Simulation summary

| compound | case | functional | remark | principal strain ε_min of the electrode constrained to the film lattice (negative if compressive) [%] | maximum principal strain of the electrode matched to the film (tensile positive) [%] |
|---|---|---|---|---|---|
| a shorted capacitor of polar (Pca21) ZrO2 (001) between Ir(110) electrodes | 8 cation planes thick, fcc Ir strained to fit the film, abrupt single-domain model, polarization counted from cubic fluorite | r2SCAN+rVV10 | not checked against measurements | -3.1 | -1.4 |
| ZrB₂(0001)/w-Zn₀.₆₇Mg₀.₃₃O(0001)/ZrB₂(0001) junction in short circuit with B termination of both electrodes | 8-cation-layer monodomain film, minority cations ordered in zigzag chains, sharp interfaces, AlB₂-structure ZrB₂ electrodes strained to the film lattice | r2SCAN+rVV10 | not checked against measurements | 2.3 | 2.3 |
| wurtzite-phase ZnO (0001) layer between two grounded N-terminated TiN (111) contacts | thickness 8 cation planes, NaCl-type TiN strained to the film, monodomain | r2SCAN+rVV10 | not checked against measurements | -4.7 | -4.7 |
| a shorted capacitor of tetragonal (P4mm) PbZr0.5Ti0.5O3 (001) between TiN(001) electrodes | 17 cation planes thick, ending in PbO, ordered alloy, rock-salt TiN strained to fit the film, abrupt single-domain model | r2SCAN+rVV10 | not checked against measurements | -5.5 | -5.5 |